- ZrV₄N₅ (space group Immm, orthorhombic), uniaxially strained by +2.4% along [100]: DFT-r2SCAN (remark: doubtful) strain-induced change in total energy 6.108 meV/atom
- rock-salt GeSe (space group Fm-3m), +3% biaxial strain in the (001) plane: DFT-PBEsol strain-induced change in total energy 20.70 meV/atom, mean in-plane normal stress in the tension-positive convention 4.798 GPa
- TiF₂Br₂ (space group Cmmm, orthorhombic), +1.6% biaxial strain parallel to (010): PBE+D3(BJ) strain-induced change in total energy 5.036 meV/atom, mean in-plane normal stress in the tension-positive convention 2.169 GPa
- Cs₂LiScCl₆ (space group R-3m, rhombohedral), +1.2% biaxial strain parallel to (10-10): DFT-PBEsol strain-induced change in total energy 0.956 meV/atom, mean in-plane normal stress in the tension-positive convention 0.475 GPa
- Cs₂PdI₆ (space group I4/mmm, tetragonal), under biaxial strain of +1% in the (001) plane, other dimensions fixed: DFT-PBEsol strain-induced change in total energy 0.777 meV/atom, mean in-plane normal stress in the tension-positive convention 0.325 GPa
- Cu₂TlSe₂O₁₀ (space group C2/m, monoclinic), -1.5% biaxial strain parallel to (001): SevenNet-0 (machine-learned potential) (remark: doubtful: it relaxed to a cell whose proportions differ from the given one's by over 8%) strain-induced change in total energy 0.942 meV/atom, mean in-plane normal stress in the tension-positive convention -0.614 GPa
- Pb₃C₂Ge (space group P3m1, trigonal), under biaxial strain of +1.5% in the (0001) plane, other dimensions fixed: DFT-PBE (remark: doubtful) strain-induced change in total energy 3.615 meV/atom
- Nb₅MoN₆ (space group Amm2, orthorhombic), uniaxially strained by +2% along [010]: PET-OMAD-S (machine-learned potential) strain-induced change in total energy 4.869 meV/atom, σ (uniaxial, tension positive) 7.365 GPa